an As dangling bond (backed by one Al, one Ga and one In) with Se in place of the As near the interface of Al2O3 on As-terminated In0.5Ga0.5As(001) (1.1 Å beneath the top (001) surface of In0.5Ga0.5As, As-terminated, in contact with Al2O3, interface 1) was studied in DFT (r2SCAN) (remark: one site in one model; shallow levels aren't counted), where its charge state with the lowest formation energy at every Fermi level in the In0.5Ga0.5As gap equals 0.00 e.